Calculated properties

NbPt3S3Se5 (P3m1), +1.5% axial strain in the [0001] direction by rVV10 -> D(E) averaged from about 0.4 eV below to about 0.4 eV above E_F 0.348 states/eV per atom, E_strained − E_unstrained 0.401 meV/atom, tension-positive uniaxial stress 0.411 GPa
Fe9Al2Ge (P-3m1) by PET-OMat-S (machine-learned potential) -> c44 49.31 GPa, Poisson's ratio (Voigt–Reuss–Hill average) 0.318, polycrystalline longitudinal sound velocity 5.402 km/s, transverse sound velocity v_t of the polycrystalline aggregate 2.789 km/s, θ_D^el 404.3 K
Fe3Ni2 (P4/mmm) by GGA-PBEsol -> D_calc 8.725 g/cc, mean nearest-neighbor separation 2.451 Å, a-axis length 2.451 Å, lattice constant c 18.05 Å, d_avg (Fe site to first-shell neighbours) 2.613 Å
Ag7Pb3 (C2/m), pressurized to 10 GPa by HSE -> calculated energy gap 0.00 eV
HfSn2S6 (P-31m) by HSE -> calculated E_g (direct) 1.759 eV
La2Rh3Hg (R-3m) by GGA-PBEsol -> formation energy -0.57 eV per atom
Bi2SO5 (P1), at 5 GPa by SevenNet-l3i5 (machine-learned potential) -> volume 13.1 Å³/atom
WV3O8 (P2/m) by GGA-PBEsol -> a-axis length 4.632 Å, b-axis lattice constant 2.830 Å, lattice constant c 9.241 Å, D_calc 6.371 g/cc, mean nearest-neighbor separation 1.908 Å, cell angle beta (conventional cell) 90.73 degrees
In3AlP2Bi2 (P1) by SevenNet-0 (machine-learned potential) -> lowest zone-center optical phonon frequency (negative if imaginary) 23.05 1/cm
MnFeCo3Ni3 (P4mm), biaxial ε_∥ = +2.4%, (001) plane by PET-OMat-S (machine-learned potential) -> E_strained − E_unstrained 6.521 meV/atom, average of the two in-plane principal stresses (tension taken as positive) 3.652 GPa
Pt3PbSb2 (Cmcm) by GGA-PBEsol -> formation energy -0.36 eV per atom
La2Ru3CoAl4 (P-4m2) by PET-OMat-S (machine-learned potential) -> volume 19.0 Å³/atom
Ni2AgSn4 (R-3m) by PET-OMat-S (machine-learned potential) -> volume 20.5 Å³/atom
V2Ti4C3N3 (P3m1) by GGA-PBEsol (remark: doubtful: two programs disagree under PBEsol) -> D(E) averaged from about 0.4 eV below to about 0.4 eV above E_F 0.753 states/eV per atom, maximum site-projected spin moment 0.289 Bohr magnetons
Eu4Sn3S2Te5 (Cm) by GGA-PBEsol -> formation energy -1.15 eV per atom
Sb3Se4 (P63/m) by SG4 -> formation energy -0.10 eV per atom